First-principles data

Calculations on rhombohedral BiAlO3 (space group R3m) (under biaxial strain of +1.2% in the (0001) plane) with r²SCAN yield an energy relative to the unstrained cell of 3.489 meV/atom and a mean in-plane stress, positive in tension of 4.473 GPa.
Calculations on a 2D sheet of Hf4P2TeSe3Cl2 with PBEsol (remark: doubtful) yield an electron affinity of 4.91 eV.
Calculations on tetragonal niobyl arsenate (NbAsO5) (space group P4/nmm) (uniaxial strain ε = +2% along [110]) with PBE0@PBE yield a calculated smallest direct gap of 5.902 eV.
Calculations on rhombohedral Zn2SnGeO6 (space group R3) with rigid-ion Morse (force field) yield a shear modulus (Hill average) of 108.9 GPa, a Young's modulus (Hill average) of 278.4 GPa, an elastic constant C11 of 362.1 GPa, an elastic constant C12 of 133.1 GPa, an elastic constant C13 of 133.6 GPa and an elastic constant C33 of 363.9 GPa.